NiFe (P-6m2), (11-20) surface, 4.9 Å film; PBE; net spin moment: 1.80 μB/atom
TaTiRu2 (P4/mmm), (110) surface, thickness t = 6.6 Å; PBE; mean nearest-neighbour (NN) spacing: 2.660 Å; z_max − z_min of the slab's atomic positions: 4.490 Å; minimum interatomic distance: 2.612 Å
ordered GeS0.5Se0.5 (Pmc21); PET-OMAD-S (machine-learned potential) (remark: doubtful: it includes the strain energy of another functional's geometry); formation enthalpy: -0.26 eV per atom
CsCl-type LiAg (Pm-3m), (110) surface, 6.7 Å film; LDA (remark: doubtful); D(E) averaged from about 0.2 eV below to about 0.2 eV above E_F: 0.300 states/eV per atom
monoclinic ZrO2, (001) surface, thickness t = 10.6 Å; PBE; conduction band minimum below the vacuum level: 3.22 eV; vs expt.: ZrO2 (phase not stated): electron affinity = 2.5 eV
Mg2GeSiN4 (P21); SevenNet-0 (machine-learned potential); isotropic shear modulus μ (Hill approximation): 83.17 GPa; E_VRH: 212.3 GPa; polycrystalline Poisson's ratio ν (Hill average): 0.276; longitudinal acoustic velocity (polycrystalline average): 8.494 km s⁻¹; transverse elastic wave velocity in the polycrystal: 4.724 km s⁻¹; elastic Debye temperature θ_D: 695.2 K
wurtzite BP (P63mc), (10-10) surface, 16.6 Å film; RPBE (remark: doubtful: it includes the strain energy of another functional's geometry); surface energy: 1.48 J/m²
Y3Ru (Pnma), (100) surface, thickness t = 10.8 Å; CHGNet 0.3.0 (machine-learned potential); surface energy: 0.75 J/m²